Relaxed structures from a DFT study of As on Al's site at the Al core of the 30° Shockley partial in AlAs (F-43m)

They can include metastable forms and reference structures, such as a clean host or a free molecule. Learned potentials proposed many of the starting structures, and made any amorphous part.

The defect in the dipole's cell (Al287As289, charge +1, net moment 1 μB), relaxed in r2SCAN:
576
Lattice="21.4726 -19.6914 0.9582 20.3661 19.6914 -0.876 0 0 16.0645" pbc="T T T"
As 12.512 9.423 -0.372
Al 14.847 10.238 -0.256
Al 28.767 10.228 -0.317
As 17.215 6.144 -0.202
As 24.181 6.13 -0.171
Al 26.49 6.947 -0.226
Al 19.539 6.953 -0.169
As 19.512 9.411 -0.185
As 26.462 9.401 -0.235
Al 21.833 10.223 -0.181
As 14.872 12.707 -0.234
Al 17.209 13.512 -0.157
Al 24.148 13.497 -0.179
As 21.938 2.854 -0.085
Al 17.283 3.689 -0.133
Al 24.246 3.674 -0.107
As 21.834 12.682 -0.148
As 17.273 15.974 -0.07
As 24.172 15.956 -0.103
Al 15.236 0.417 0.042
Al 22.056 0.398 0.041
Al 19.61 16.807 -0.048
As 12.993 -0.462 0.127
Al 26.888 -2.875 0.242
Al 13.014 -2.925 0.28
As 29.337 -6.955 0.392
As 31.685 -3.601 0.393
Al 10.743 -6.312 0.462
Al 31.664 -6.088 0.486
As 10.778 -3.901 0.469
As 8.402 -7.022 0.59
Al 6.104 -2.903 0.709
Al 34.041 -2.82 0.827
As 6.153 -0.43 0.849
Al 3.915 0.444 0.954
As 41.271 -0.42 1.052
Al 38.971 0.413 1.115
As 34.198 -0.375 1.217
As 4.241 2.886 1.204
Al 6.6 3.687 1.272
As 6.656 6.148 1.375
Al 34.543 3.761 1.478
As 34.586 6.203 1.507
As 32.244 3 1.634
Al 9.001 6.935 1.557
Al 29.961 6.975 1.636
Al 11.345 10.265 1.615
As 11.44 2.82 1.666
As 13.705 6.142 1.712
As 29.944 9.425 1.661
As 9.599 -0.617 1.755
Al 13.762 3.682 1.787
Al 27.712 3.681 1.843
As 20.704 6.133 1.847
As 27.661 6.138 1.77
Al 23.021 6.947 1.837
Al 16.036 6.959 1.791
As 16.019 9.421 1.765
As 22.991 9.404 1.823
Al 18.348 10.231 1.82
Al 25.305 10.216 1.782
As 25.299 12.672 1.812
As 18.454 2.862 1.898
As 25.411 2.856 1.906
Al 20.771 3.677 1.912
As 18.363 12.693 1.852
Al 20.687 13.51 1.869
Al 23.061 16.803 1.931
As 30.063 -0.435 1.958
Al 25.524 0.4 2.044
As 20.74 15.971 1.953
As 16.301 -0.415 2.106
As 23.228 -0.427 2.06
Al 11.786 0.405 2.054
Al 18.604 0.409 2.063
As 18.763 -16.817 2.2
Al 21.081 -15.985 2.163
As 21.145 -13.526 2.243
As 21.071 -3.695 2.187
Al 16.434 -2.873 2.212
Al 23.386 -2.88 2.195
Al 16.531 -12.686 2.303
Al 23.47 -12.707 2.254
As 16.53 -10.234 2.329
As 23.49 -10.247 2.283
Al 18.845 -9.421 2.284
Al 25.818 -9.434 2.329
As 18.818 -6.965 2.269
As 25.807 -6.974 2.302
Al 14.178 -6.169 2.349
Al 21.134 -6.151 2.254
As 14.137 -3.71 2.308
As 28.088 -3.695 2.285
Al 30.408 -2.838 2.328
Al 32.201 0.654 2.315
Al 28.134 -6.154 2.376
Al 9.565 -3.019 2.395
As 30.495 -10.277 2.473
Al 11.893 -9.459 2.457
As 11.879 -7.011 2.492
As 32.837 -6.945 2.522
Al 7.24 -6.212 2.609
Al 35.181 -6.158 2.727
As 7.255 -3.76 2.666
Al 7.504 0.414 2.735
As 35.238 -3.695 2.812
Al 37.594 -2.884 2.905
As 2.841 -0.423 2.968
Al 0.55 0.421 3.022
As 37.816 -0.428 3.103
Al 35.518 0.378 3.206
As 7.822 2.824 3.265
As 35.669 2.858 3.434
Al 33.431 7 3.535
Al 10.19 3.593 3.608
As 10.182 6.077 3.594
As 12.512 9.42 3.646
Al 31.136 3.819 3.672
As 31.105 6.249 3.653
Al 12.511 6.943 3.698
Al 28.783 10.229 3.688
As 14.941 2.859 3.835
As 28.884 2.856 3.835
As 17.208 6.137 3.814
As 24.191 6.135 3.843
Al 19.535 6.951 3.847
Al 26.501 6.956 3.784
As 19.513 9.41 3.829
As 26.472 9.411 3.778
Al 14.846 10.236 3.764
Al 21.835 10.227 3.834
As 14.868 12.703 3.789
Al 24.163 13.508 3.835
As 21.944 2.858 3.93
Al 17.272 3.678 3.886
Al 24.25 3.678 3.906
As 21.846 12.688 3.866
Al 17.202 13.511 3.863
As 24.219 15.973 3.909
Al 28.984 0.38 4.002
As 17.26 15.973 3.954
Al 19.592 16.804 3.973
As 19.787 -0.419 4.067
As 26.683 -0.425 4.07
Al 15.08 0.41 4.08
Al 22.084 0.403 4.058
As 22.226 -16.81 4.164
Al 17.606 -15.989 4.221
Al 24.558 -15.982 4.177
As 17.604 -3.696 4.217
As 24.569 -3.699 4.223
Al 19.909 -2.874 4.187
As 12.744 -0.43 4.191
As 17.672 -13.527 4.294
As 24.63 -13.522 4.264
Al 19.988 -12.703 4.258
Al 26.963 -12.708 4.331
As 20.001 -10.243 4.289
As 26.996 -10.242 4.35
Al 15.375 -9.427 4.349
Al 22.322 -9.426 4.288
As 15.352 -6.975 4.341
As 22.303 -6.968 4.27
Al 17.66 -6.152 4.279
Al 24.627 -6.156 4.297
Al 12.955 -2.884 4.3
Al 26.889 -2.873 4.261
As 13.069 -10.252 4.436
As 29.343 -6.948 4.406
As 31.703 -3.589 4.396
Al 29.331 -9.425 4.457
Al 10.688 -6.153 4.484
Al 31.672 -6.08 4.496
As 10.644 -3.662 4.499
As 8.397 -7.007 4.601
Al 6.176 -2.901 4.718
Al 34.083 -2.853 4.827
As 6.44 -0.435 4.813
Al 4.1 0.413 4.936
Al 32.282 0.658 4.904
As 41.218 -0.423 5.086
Al 38.926 0.417 5.15
As 4.272 2.87 5.208
As 34.427 -0.443 5.253
Al 6.619 3.677 5.27
As 6.666 6.142 5.378
Al 34.572 3.763 5.463
As 34.598 6.207 5.521
As 32.287 2.995 5.646
Al 9.006 6.937 5.566
Al 11.345 10.269 5.629
As 11.396 2.79 5.707
As 13.693 6.124 5.733
Al 29.948 7.012 5.679
As 29.938 9.453 5.691
Al 13.738 3.657 5.813
Al 27.71 3.687 5.825
As 27.658 6.145 5.786
Al 16.028 6.948 5.808
Al 23.022 6.948 5.849
As 16.017 9.411 5.781
As 22.99 9.404 5.837
Al 18.347 10.225 5.834
Al 25.305 10.213 5.796
As 25.294 12.667 5.832
As 18.458 2.864 5.91
As 25.412 2.858 5.919
Al 20.774 3.679 5.925
As 20.706 6.135 5.861
As 18.367 12.686 5.865
Al 20.691 13.508 5.881
Al 23.068 16.808 5.932
As 30.283 -0.361 5.999
Al 18.614 0.41 6.045
As 20.748 15.969 5.958
As 16.319 -0.421 6.058
As 23.239 -0.423 6.086
Al 25.539 0.402 6.064
As 18.752 -16.813 6.213
Al 21.072 -15.981 6.179
As 21.074 -3.691 6.209
Al 16.435 -2.876 6.212
Al 23.39 -2.877 6.213
As 21.143 -13.522 6.258
Al 16.538 -12.681 6.316
Al 23.467 -12.697 6.27
As 16.535 -10.229 6.35
As 23.493 -10.237 6.299
Al 18.848 -9.417 6.303
Al 25.822 -9.423 6.347
As 18.821 -6.961 6.291
As 25.819 -6.96 6.318
Al 14.184 -6.17 6.348
Al 21.137 -6.148 6.273
As 14.138 -3.714 6.285
As 28.121 -3.669 6.295
Al 30.446 -2.796 6.331
Al 11.655 0.39 6.273
Al 11.893 -9.454 6.442
As 11.882 -7.009 6.44
Al 28.149 -6.134 6.389
As 30.497 -10.276 6.487
As 32.836 -6.941 6.538
Al 7.237 -6.225 6.634
Al 9.536 -3.015 6.631
As 7.232 -3.777 6.718
Al 35.18 -6.16 6.753
As 35.232 -3.695 6.851
Al 37.585 -2.879 6.931
As 2.881 -0.417 6.912
Al 0.587 0.422 6.988
Al 7.369 0.439 6.957
As 37.782 -0.418 7.163
As 9.54 -0.608 7.254
Al 35.493 0.449 7.274
As 7.782 2.859 7.302
As 35.676 2.902 7.456
Al 33.429 7.013 7.541
Al 10.166 3.611 7.638
Al 31.117 3.761 7.647
As 10.174 6.09 7.612
As 31.118 6.208 7.663
Al 12.507 6.947 7.714
As 12.512 9.424 7.661
Al 28.767 10.233 7.712
As 14.963 2.861 7.848
As 28.856 2.888 7.845
As 17.214 6.145 7.83
Al 26.492 6.949 7.8
As 19.512 9.412 7.846
As 26.463 9.403 7.796
Al 14.849 10.231 7.781
Al 21.833 10.224 7.85
As 14.877 12.697 7.804
As 21.94 2.857 7.945
Al 17.282 3.69 7.898
Al 24.249 3.678 7.919
As 24.182 6.133 7.859
Al 19.539 6.954 7.862
As 21.835 12.683 7.884
Al 17.212 13.507 7.876
Al 24.149 13.497 7.852
As 24.172 15.956 7.928
Al 29.055 0.445 7.961
As 17.281 15.969 7.96
Al 19.616 16.804 7.985
As 19.753 -0.415 8.085
As 26.754 -0.41 8.066
Al 15.234 0.418 8.074
Al 22.06 0.401 8.07
As 22.24 -16.81 8.167
Al 17.624 -15.978 8.241
Al 24.57 -15.982 8.178
As 17.587 -3.688 8.234
As 24.585 -3.688 8.237
Al 19.897 -2.87 8.202
As 12.991 -0.461 8.159
As 17.679 -13.518 8.31
As 24.635 -13.522 8.271
Al 19.995 -12.698 8.276
Al 26.97 -12.716 8.34
As 20.009 -10.239 8.306
Al 22.329 -9.421 8.305
As 22.313 -6.962 8.286
Al 17.651 -6.146 8.296
Al 24.637 -6.147 8.312
Al 13.014 -2.924 8.313
Al 26.908 -2.863 8.268
As 26.998 -10.248 8.363
Al 15.366 -9.42 8.364
As 15.337 -6.964 8.36
As 29.341 -6.948 8.423
As 31.688 -3.592 8.417
As 13.05 -10.227 8.452
Al 29.331 -9.427 8.471
Al 10.743 -6.31 8.494
Al 31.669 -6.083 8.515
As 10.778 -3.899 8.501
As 8.401 -7.017 8.621
Al 6.105 -2.904 8.739
Al 34.048 -2.843 8.85
As 6.153 -0.43 8.88
Al 3.916 0.444 8.985
As 41.304 -0.425 9.085
Al 39.015 0.416 9.135
As 34.253 -0.385 9.248
As 4.241 2.887 9.235
Al 6.6 3.688 9.304
As 6.657 6.149 9.406
Al 34.577 3.778 9.486
As 34.595 6.216 9.531
Al 9.002 6.937 9.589
Al 11.346 10.269 9.647
As 11.44 2.82 9.699
As 32.259 3.048 9.663
As 13.705 6.142 9.744
Al 29.948 7.011 9.676
As 29.938 9.453 9.703
As 9.598 -0.616 9.788
Al 13.762 3.683 9.82
As 27.658 6.148 9.804
Al 16.037 6.957 9.826
As 16.021 9.419 9.801
Al 25.305 10.218 9.813
As 25.299 12.673 9.844
As 18.453 2.863 9.929
As 25.411 2.86 9.933
Al 20.77 3.679 9.941
Al 27.706 3.692 9.862
As 20.704 6.135 9.878
Al 23.02 6.949 9.867
As 22.991 9.405 9.855
Al 18.35 10.229 9.853
As 18.366 12.691 9.887
Al 20.69 13.508 9.903
As 30.134 -0.4 10.036
Al 25.548 0.404 10.046
As 20.743 15.969 9.987
Al 23.063 16.803 9.964
As 16.3 -0.414 10.137
As 23.247 -0.422 10.079
Al 11.785 0.405 10.087
Al 18.602 0.411 10.091
As 18.783 -16.814 10.22
Al 21.096 -15.98 10.19
As 21.077 -3.69 10.217
Al 16.435 -2.871 10.244
Al 23.393 -2.875 10.223
Al 32.282 0.703 10.234
As 21.152 -13.521 10.273
Al 16.542 -12.678 10.329
Al 23.476 -12.702 10.285
As 23.496 -10.241 10.315
Al 18.85 -9.416 10.315
As 18.823 -6.96 10.3
As 25.816 -6.964 10.335
Al 21.139 -6.146 10.285
As 14.137 -3.707 10.34
As 28.105 -3.677 10.318
As 16.535 -10.227 10.359
Al 25.823 -9.426 10.361
Al 14.18 -6.165 10.381
Al 28.144 -6.142 10.407
Al 9.564 -3.018 10.427
Al 30.43 -2.83 10.363
As 30.496 -10.274 10.505
Al 11.894 -9.451 10.491
As 11.879 -7.004 10.526
As 32.838 -6.939 10.555
Al 7.24 -6.21 10.642
As 7.255 -3.759 10.698
Al 35.184 -6.16 10.761
As 35.243 -3.691 10.845
Al 7.503 0.415 10.767
Al 37.606 -2.893 10.934
As 2.849 -0.424 11.004
As 37.871 -0.439 11.124
Al 0.561 0.422 11.06
Al 35.606 0.413 11.179
As 7.821 2.825 11.297
As 35.713 2.875 11.438
Al 10.189 3.593 11.64
As 10.182 6.078 11.626
Al 33.44 7.002 11.56
Al 31.098 3.853 11.657
As 31.104 6.271 11.687
Al 12.511 6.943 11.73
As 12.512 9.421 11.678
Al 28.777 10.24 11.729
As 17.209 6.136 11.848
Al 26.494 6.96 11.816
As 26.469 9.415 11.812
Al 14.846 10.236 11.798
As 14.868 12.705 11.823
As 14.941 2.858 11.867
As 28.867 2.87 11.869
Al 17.272 3.677 11.919
Al 24.245 3.679 11.934
As 24.186 6.136 11.874
Al 19.535 6.95 11.88
As 19.514 9.41 11.863
Al 21.835 10.226 11.867
As 21.847 12.688 11.9
Al 17.205 13.509 11.897
Al 24.164 13.508 11.869
As 24.22 15.973 11.943
Al 28.945 0.399 12.035
As 21.941 2.858 11.958
As 17.262 15.972 11.989
Al 19.595 16.803 12.007
As 19.788 -0.419 12.092
As 26.663 -0.425 12.092
Al 15.08 0.41 12.112
Al 22.084 0.403 12.075
As 22.23 -16.809 12.197
Al 17.649 -15.976 12.242
Al 24.561 -15.981 12.21
As 17.604 -3.696 12.248
Al 19.909 -2.874 12.217
As 12.744 -0.429 12.224
As 17.682 -13.517 12.322
As 24.632 -13.521 12.297
Al 19.998 -12.697 12.289
As 20.005 -10.238 12.321
Al 22.326 -9.424 12.32
As 22.305 -6.965 12.302
Al 17.661 -6.151 12.31
Al 24.629 -6.155 12.329
As 24.571 -3.697 12.254
Al 12.955 -2.884 12.333
Al 26.891 -2.873 12.294
Al 26.965 -12.706 12.363
As 26.998 -10.24 12.382
Al 15.377 -9.426 12.379
As 15.353 -6.974 12.373
As 29.344 -6.943 12.44
As 31.69 -3.579 12.443
As 13.07 -10.252 12.468
Al 29.332 -9.423 12.489
Al 10.688 -6.151 12.519
Al 31.673 -6.081 12.533
As 10.644 -3.661 12.532
As 8.395 -6.999 12.638
Al 6.176 -2.901 12.752
Al 34.062 -2.861 12.845
As 6.44 -0.435 12.848
As 32.341 0.666 12.84
Al 4.101 0.413 12.973
As 41.221 -0.423 13.122
As 34.499 -0.4 13.221
Al 38.933 0.422 13.189
As 4.271 2.87 13.244
Al 6.618 3.677 13.303
As 6.666 6.142 13.411
Al 34.643 3.758 13.473
As 34.597 6.198 13.549
As 32.324 3.011 13.597
Al 9.006 6.937 13.598
As 11.396 2.79 13.74
Al 29.941 7.008 13.719
As 29.937 9.449 13.726
Al 11.346 10.269 13.661
Al 13.739 3.657 13.846
As 13.694 6.123 13.765
As 27.65 6.149 13.819
Al 16.028 6.948 13.841
As 16.017 9.411 13.814
Al 25.303 10.213 13.831
As 18.459 2.862 13.942
As 25.399 2.857 13.948
Al 27.692 3.693 13.866
As 20.705 6.133 13.894
Al 23.021 6.946 13.883
As 22.99 9.402 13.871
Al 18.348 10.225 13.868
As 18.367 12.687 13.899
As 25.293 12.667 13.866
Al 20.691 13.508 13.914
Al 20.774 3.677 13.957
As 20.748 15.969 13.993
Al 23.068 16.808 13.966
As 16.321 -0.422 14.089
As 23.216 -0.428 14.109
As 30.119 -0.399 14.061
Al 18.617 0.408 14.075
Al 25.507 0.402 14.087
As 18.756 -16.81 14.249
Al 21.078 -15.981 14.215
As 21.069 -3.695 14.24
Al 16.435 -2.877 14.243
Al 23.384 -2.881 14.244
As 21.144 -13.522 14.292
Al 16.544 -12.685 14.347
Al 23.467 -12.699 14.303
As 23.491 -10.24 14.331
Al 18.847 -9.42 14.335
As 18.817 -6.964 14.323
Al 21.134 -6.151 14.305
As 14.138 -3.717 14.318
As 28.104 -3.68 14.334
Al 11.656 0.39 14.306
As 16.532 -10.233 14.381
Al 25.82 -9.428 14.379
As 25.812 -6.967 14.351
Al 14.183 -6.173 14.381
Al 28.14 -6.145 14.425
Al 30.428 -2.813 14.393
As 30.498 -10.275 14.519
Al 11.892 -9.459 14.476
As 11.881 -7.014 14.472
As 32.836 -6.94 14.572
Al 7.235 -6.222 14.671
Al 9.536 -3.014 14.665
Al 35.175 -6.145 14.779
As 7.232 -3.776 14.753
As 35.22 -3.669 14.877
As 2.875 -0.416 14.948
Al 37.582 -2.877 14.962
Al 0.579 0.421 15.029
Al 7.37 0.439 14.991
As 37.746 -0.413 15.181
As 9.541 -0.608 15.288
As 7.782 2.859 15.335
Al 35.46 0.472 15.358
As 35.67 2.915 15.503
As 10.174 6.09 15.644
Al 33.426 6.99 15.579
Al 10.167 3.611 15.67
Al 31.107 3.678 15.699
As 31.125 6.145 15.667
Al 12.507 6.946 15.746
As 14.964 2.86 15.88
As 28.828 2.863 15.873
Al 28.941 0.414 16.025
As 19.749 -0.418 16.118
As 26.659 -0.428 16.105
As 22.235 -16.811 16.206
Al 24.567 -15.984 16.214
Al 19.894 -2.874 16.235
Al 17.626 -15.978 16.28
As 17.674 -13.52 16.346
As 24.633 -13.525 16.304
Al 19.992 -12.7 16.309
As 20.004 -10.243 16.338
Al 22.324 -9.427 16.338
As 22.305 -6.969 16.319
Al 17.647 -6.151 16.329
Al 24.627 -6.157 16.345
As 17.584 -3.693 16.266
As 24.568 -3.7 16.27
Al 26.968 -12.719 16.373
As 26.996 -10.252 16.396
Al 15.361 -9.429 16.397
As 15.334 -6.973 16.392
As 13.046 -10.246 16.482
Al 29.329 -9.432 16.505
